Simulation summary

formula	symmetry	method	result
Y4SbAsTe2	P2/m	r2SCAN+rVV10	plasma frequency 3.74 eV; rms Fermi velocity 6.12 ×10⁵ m/s; resistivity times mean free path 22.8 ×10⁻¹⁶ Ω m²; lowest plasma frequency 3.37 eV; highest plasma frequency 3.92 eV; resistivity times mean free path along best axis 20.9 ×10⁻¹⁶ Ω m²
Sc6P2SeS3	#12	r2SCAN	plasma frequency 3.76 eV; rms Fermi velocity 4.98 ×10⁵ m/s; resistivity times mean free path 18.5 ×10⁻¹⁶ Ω m²; lowest plasma frequency 3.08 eV; highest plasma frequency 4.40 eV; resistivity times mean free path along best axis 14.2 ×10⁻¹⁶ Ω m²
Sc5Rh2Al4	#55	r2SCAN	plasma frequency 2.74 eV; rms Fermi velocity 3.38 ×10⁵ m/s; resistivity times mean free path 23.8 ×10⁻¹⁶ Ω m²; lowest plasma frequency 2.11 eV; highest plasma frequency 3.49 eV; resistivity times mean free path along best axis 16.1 ×10⁻¹⁶ Ω m²
Cr2CoRh	#139	r2SCAN	plasma frequency 4.22 eV; rms Fermi velocity 3.22 ×10⁵ m/s; resistivity times mean free path 9.48 ×10⁻¹⁶ Ω m²; lowest plasma frequency 3.87 eV; highest plasma frequency 4.38 eV; resistivity times mean free path along best axis 8.76 ×10⁻¹⁶ Ω m²
cubic Laves phase LuFe2	-	r2SCAN	plasma frequency 3.77 eV; rms Fermi velocity 2.87 ×10⁵ m/s; resistivity times mean free path 13.0 ×10⁻¹⁶ Ω m²; spin polarisation of current 34 %
Zr2RhZn	#123	r2SCAN	plasma frequency 4.41 eV; rms Fermi velocity 4.61 ×10⁵ m/s; resistivity times mean free path 12.1 ×10⁻¹⁶ Ω m²; lowest plasma frequency 4.15 eV; highest plasma frequency 4.54 eV; resistivity times mean free path along best axis 12.0 ×10⁻¹⁶ Ω m²
Ag2HgGeO4	#42	r2SCAN	plasma frequency 0.47 eV; rms Fermi velocity 2.17 ×10⁵ m/s; resistivity times mean free path 729 ×10⁻¹⁶ Ω m²; lowest plasma frequency 0.35 eV; highest plasma frequency 0.61 eV; resistivity times mean free path along best axis 469 ×10⁻¹⁶ Ω m²
Hf2CoIr	#123	r2SCAN	plasma frequency 4.15 eV; rms Fermi velocity 4.78 ×10⁵ m/s; resistivity times mean free path 14.9 ×10⁻¹⁶ Ω m²; lowest plasma frequency 1.90 eV; highest plasma frequency 4.90 eV; resistivity times mean free path along best axis 10.9 ×10⁻¹⁶ Ω m²
CrNi7	#225	r2SCAN	plasma frequency 4.88 eV; rms Fermi velocity 2.78 ×10⁵ m/s; resistivity times mean free path 6.27 ×10⁻¹⁶ Ω m²; spin polarisation of current -2 %
Bi2ZnO6	#136	r2SCAN	plasma frequency 0.65 eV; rms Fermi velocity 2.39 ×10⁵ m/s; resistivity times mean free path 433 ×10⁻¹⁶ Ω m²; lowest plasma frequency 0.64 eV; highest plasma frequency 0.65 eV; resistivity times mean free path along best axis 381 ×10⁻¹⁶ Ω m²
Rb3Mn2Se4	#15	r2SCAN+rVV10	plasma frequency 0.84 eV; rms Fermi velocity 1.73 ×10⁵ m/s; resistivity times mean free path 145 ×10⁻¹⁶ Ω m²; lowest plasma frequency 0.31 eV; highest plasma frequency 1.39 eV; resistivity times mean free path along best axis 62.7 ×10⁻¹⁶ Ω m²
FeCoP2	#26	r2SCAN	plasma frequency 2.78 eV; rms Fermi velocity 4.66 ×10⁵ m/s; resistivity times mean free path 30.7 ×10⁻¹⁶ Ω m²; lowest plasma frequency 2.45 eV; highest plasma frequency 3.24 eV; resistivity times mean free path along best axis 20.3 ×10⁻¹⁶ Ω m²
BaTa3Se6	P63/mcm	r2SCAN+rVV10	plasma frequency 1.95 eV; rms Fermi velocity 3.08 ×10⁵ m/s; resistivity times mean free path 40.2 ×10⁻¹⁶ Ω m²; lowest plasma frequency 1.19 eV; highest plasma frequency 2.24 eV; resistivity times mean free path along best axis 30.8 ×10⁻¹⁶ Ω m²
Ta2Pt9In	P4/mmm	r2SCAN	plasma frequency 2.28 eV; rms Fermi velocity 2.37 ×10⁵ m/s; resistivity times mean free path 24.5 ×10⁻¹⁶ Ω m²; lowest plasma frequency 1.62 eV; highest plasma frequency 2.54 eV; resistivity times mean free path along best axis 19.6 ×10⁻¹⁶ Ω m²
RbTl2ZrI8	#2	r2SCAN+rVV10	plasma frequency 2.07 eV; rms Fermi velocity 12.5 ×10⁵ m/s; resistivity times mean free path 142 ×10⁻¹⁶ Ω m²; lowest plasma frequency 0.03 eV; highest plasma frequency 3.59 eV; resistivity times mean free path along best axis 47.3 ×10⁻¹⁶ Ω m²
Sr2BiGeS5	#36	r2SCAN+rVV10	plasma frequency 2.42 eV; rms Fermi velocity 12.0 ×10⁵ m/s; resistivity times mean free path 101 ×10⁻¹⁶ Ω m²; lowest plasma frequency 0.12 eV; highest plasma frequency 4.18 eV; resistivity times mean free path along best axis 33.7 ×10⁻¹⁶ Ω m²
MnPt2Cu5	Pbam	r2SCAN	plasma frequency 4.98 eV; rms Fermi velocity 6.79 ×10⁵ m/s; resistivity times mean free path 14.5 ×10⁻¹⁶ Ω m²; lowest plasma frequency 4.83 eV; highest plasma frequency 5.06 eV; resistivity times mean free path along best axis 12.7 ×10⁻¹⁶ Ω m²
FeNiAs4	P2/m	r2SCAN	plasma frequency 3.03 eV; rms Fermi velocity 5.55 ×10⁵ m/s; resistivity times mean free path 31.4 ×10⁻¹⁶ Ω m²; lowest plasma frequency 1.35 eV; highest plasma frequency 4.66 eV; resistivity times mean free path along best axis 14.1 ×10⁻¹⁶ Ω m²
Zr6MoSb2	#189	r2SCAN	plasma frequency 2.39 eV; rms Fermi velocity 2.78 ×10⁵ m/s; resistivity times mean free path 24.9 ×10⁻¹⁶ Ω m²; lowest plasma frequency 1.81 eV; highest plasma frequency 3.25 eV; resistivity times mean free path along best axis 13.5 ×10⁻¹⁶ Ω m²
MgGa4Al	P6/mmm	r2SCAN	plasma frequency 10.11 eV; rms Fermi velocity 14.4 ×10⁵ m/s; resistivity times mean free path 7.21 ×10⁻¹⁶ Ω m²; lowest plasma frequency 9.10 eV; highest plasma frequency 10.58 eV; resistivity times mean free path along best axis 6.74 ×10⁻¹⁶ Ω m²
CaAgAu4	#216	r2SCAN	plasma frequency 5.01 eV; rms Fermi velocity 8.42 ×10⁵ m/s; resistivity times mean free path 17.5 ×10⁻¹⁶ Ω m²
CaNiRuGe2	I-4m2	r2SCAN	plasma frequency 4.07 eV; rms Fermi velocity 5.89 ×10⁵ m/s; resistivity times mean free path 17.8 ×10⁻¹⁶ Ω m²; lowest plasma frequency 3.75 eV; highest plasma frequency 4.64 eV; resistivity times mean free path along best axis 14.8 ×10⁻¹⁶ Ω m²
YZr2NiCu2Al3	#38	r2SCAN	plasma frequency 2.92 eV; rms Fermi velocity 3.02 ×10⁵ m/s; resistivity times mean free path 18.2 ×10⁻¹⁶ Ω m²; lowest plasma frequency 2.64 eV; highest plasma frequency 3.35 eV; resistivity times mean free path along best axis 13.9 ×10⁻¹⁶ Ω m²
Sr2Mg3ZnSn4	#115	r2SCAN	plasma frequency 4.24 eV; rms Fermi velocity 10.3 ×10⁵ m/s; resistivity times mean free path 34.0 ×10⁻¹⁶ Ω m²; lowest plasma frequency 0.71 eV; highest plasma frequency 5.17 eV; resistivity times mean free path along best axis 23.3 ×10⁻¹⁶ Ω m²